{"compound": "ordered Hg0.5Zn0.5Se", "space_group": "P3m1, No. 156", "method": "PBEsol", "average volume per atom [Å³/atom]": 25.5}
{"compound": "Ta6InSn", "space_group": "Pm-3, No. 200", "system": "V_{In}⁰, 32-site supercell, all Δμ = 0 relative to the elemental phases", "method": "PBE", "formation energy [eV]": 3.31}
{"compound": "Y2GaInN4", "space_group": "R-3m", "system": "neutral Y interstitial, 32-atom cell, from the pure elements", "method": "r2SCAN", "remark": "doubtful", "formation energy [eV]": 0.96}
{"compound": "C40 VSi2(0001)", "space_group": "P6422, No. 181", "system": "film thickness 8.4 Å", "method": "PBEsol", "density of states within about 0.2 eV of the Fermi energy [states/eV per atom]": 0.663, "spin polarization ratio near the Fermi energy [%]": -7.15, "largest local magnetic moment (spin contribution) [Bohr magnetons]": 0.911}
{"compound": "Ga2NP", "space_group": "P3m1, No. 156", "system": "Se_{P}, 1 out of 9", "method": "PET-OMAD-S (machine-learned potential)", "substitutional energy [eV]": -0.32}
{"compound": "ordered CdS0.8Se0.2(11-20)", "space_group": "R3m, No. 160", "system": "film thickness 8.5 Å", "method": "r2SCAN", "electron affinity [eV]": 4.18}
{"compound": "HfAl", "system": "thin film exposing the (11-20) face, thickness ≈ 8 Å, Lu substituted for the outermost Al", "method": "PBE", "mean nearest-neighbour (NN) spacing [Å]": 2.920, "thickness d from the bottommost to the topmost atom [Å]": 6.520, "substituent–host nearest-neighbor distance in the film [Å]": 3.028}
{"compound": "Pb6SnSe7", "space_group": "I4/mmm, No. 139", "system": "V_{Se}⁰ (site 2 of 4), periodic cell with 28 atoms", "method": "PBE", "mean radial displacement of the defect's first coordination shell (positive outward) [Å]": -0.049, "greatest distance moved by any host atom [Å]": 0.455}
{"compound": "In3Ga2AlP6", "space_group": "P3m1, No. 156", "method": "PBE", "lattice constant a [Å]": 4.051, "lattice parameter c [Å]": 19.91}
{"compound": "MgHgSeTe", "space_group": "R3m, No. 160", "system": "V_{Se}⁰, periodic cell with 28 atoms", "method": "PBEsol", "mean radial displacement of the defect's first coordination shell (positive outward) [Å]": -0.143, "greatest distance moved by any host atom [Å]": 1.533}
{"compound": "ordered RuGe0.5Si0.5", "space_group": "P21, No. 4", "system": "Co_{Ru} (next to 3 Ge, 6 Ru and 4 Si), 1 out of 16", "method": "r2SCAN", "remark": "doubtful: the moment doesn't fit the electron count, so bands are partly filled on this k-mesh", "M_tot per cell [Bohr magnetons]": 1.328, "largest local magnetic moment (spin contribution) [Bohr magnetons]": 1.341}
{"compound": "CdZn3O4", "space_group": "Cm", "system": "(010) surface, 6.6 Å film", "method": "PBEsol", "electron affinity [eV]": 4.89}
{"compound": "ordered In0.6Al0.4N", "space_group": "R3m, No. 160", "system": "Pb_{In} (site 2 of 3), 1 out of 12", "method": "AM05", "remark": "doubtful: the moment doesn't fit the electron count, so bands are partly filled on this k-mesh", "M_tot per cell [Bohr magnetons]": 0.707, "largest local magnetic moment (spin contribution) [Bohr magnetons]": 0.142}
{"compound": "TiSn2SSe5", "space_group": "Cm", "method": "PBE+D3(BJ)", "average volume per atom [Å³/atom]": 23.5}
{"compound": "AlInO3(11-20)", "space_group": "R3c, No. 161", "system": "film thickness 10.3 Å", "method": "r2SCAN", "theoretical VBM–CBM gap [eV]": 2.40}
{"compound": "Mo4S7Te", "space_group": "Pm", "method": "LDA", "theoretical maximum gap around the Fermi energy [eV]": 0.508, "theoretical energy gap between occupied and unoccupied states [eV]": 0.508}